DFT results

According to DFT (PBEsol), GeC (space group P3m1) has an energy of formation of 0.78 eV per atom.
At the HSE06 hybrid DFT level, Al3LuSc2O9 (space group P3m1, No. 156) shows an energy of formation of -3.14 eV per atom.
According to BLYP, LiLuRhSb (space group F-43m, No. 216) has an energy of formation of -0.76 eV per atom.
At the r²SCAN+SOC level, La2Ir4GaPb3 (space group P-4m2, No. 115) shows an energy of formation of -0.34 eV per atom.
At the HSE06 hybrid DFT level, Cu2GeAs2 (space group I-42d, No. 122) (remark: doubtful: it includes the strain energy of another functional's geometry) shows an energy of formation of 0.00 eV per atom.
At the GAM level, Sr5PbSe6 (space group P-31m, No. 162) shows an energy of formation of -1.42 eV per atom.
At the DFT-LDA level, lithium hexafluoroantimonate(V) (LiSbF6) (space group Fm-3m, No. 225) shows an energy of formation of -2.72 eV per atom.
According to PET-MAD-S 1.6 (machine-learned potential), Zr3AlP (space group Cmcm) has an energy of formation of -0.86 eV per atom.
At the DFT (PBEsol) level, Ni2Cu5 (space group C2/c, No. 15) shows an energy of formation of 0.03 eV per atom.
According to r²SCAN-L, Au3In2 (space group Fddd, No. 70) has an energy of formation of -0.14 eV per atom.
According to DFT (PBEsol), MgZnSeTe (space group R3m, No. 160) has an energy of formation of -0.68 eV per atom.
According to r2SCAN meta-GGA, YPd2Zn (space group P63/mmc, No. 194) has an energy of formation of -0.83 eV per atom.